{"formula": "scandium tungsten oxide Sc2WO6", "sg": "P321", "xc": "DFT (r2SCAN)", "ρ_calc [g cm⁻³]": 5.84, "energy relative to the most stable decomposition products [meV/atom]": -9, "cohesive energy of the solid [eV atom⁻¹]": 6.88}
{"formula": "Pt7Al intermetallic", "sg": "Fm-3m", "xc": "DFT (r2SCAN)", "ρ_calc [g cm⁻³]": 19.20, "energy relative to the most stable decomposition products [meV/atom]": 27, "cohesive energy of the solid [eV atom⁻¹]": 5.77, "N(EF) [per eV per atom]": 1.16}